Q: What does r2SCAN meta-GGA give for LiMgPS4 in I-4?
A: The avg. Bader vol. (Li) is 3.7 Å^3, the avg. Bader vol. (Mg) is 6.6 Å^3, the avg. Bader vol. (P) is 10.2 Å^3 and the avg. Bader vol. (S) is 34.4 Å^3.

Task: estimate the r2SCAN meta-GGA result for PdAg5 in Cmmm, orthorhombic.
Answer: bulk modulus B_0 114 GPa